DFT results

HSEsol predicts that a (010) slab of PdAu6In2 (C2/m) (6.2 Å film) (remark: doubtful: it includes the strain energy of another functional's geometry) has a surface formation energy of 1.20 J/m².
DFT (PBEsol) gives a (010) slab of niobium diphosphide (C2/m) (8.1 Å film) (remark: doubtful) an electron work function of 4.49 eV.
DFT (r2SCAN) predicts that a neutral Ni vacancy in SrCa2LaNi (P4/mmm) (30-atom cell, from the pure elements) has a defect formation energy of 0.45 eV.
DFT (r2SCAN) predicts that a (010) slab of alpha-hafnium diantimonide (11.2 Å film) has a mean nearest-neighbor separation of 2.930 Å, an extent of the slab's atomic coordinates along the surface normal of 10.67 Å and a minimum interatomic distance of 2.895 Å.
DFT (r2SCAN) gives a (010) slab of WPt3Ni (about 14 Å thick (on the ordered crystal's own axes)) a density of states N(E) averaged over approximately E_F ± 0.2 eV of 0.843 states/eV per atom.
hybrid DFT (HSE06) predicts that a (110) slab of Ti4CuZn (P4/mmm) (8.2 Å film) has a calculated energy band gap of 0.00 eV.
DFT (LDA) gives an Y dopant on a Hf site (next to 3 Se and 3 Te) in Hf2ZrSeTe5 (P3m1) (25% Y) a density of states N(E) averaged over approximately E_F ± 0.4 eV of 0.326 states/eV per atom.
DFT (r2SCAN) gives the (10-10) surface of Sc2InN (P63/mmc) (11.2 Å film) a mean nearest-neighbor separation of 2.411 Å, an extent of the slab's atomic coordinates along the surface normal of 10.44 Å and a minimum interatomic distance of 2.095 Å.